First-principles data

When the VZnO3(010) surface (P-1) (terminated by O over VO) is calculated with r2SCAN, the theoretical band gap energy at the crystal face is 0.49 eV.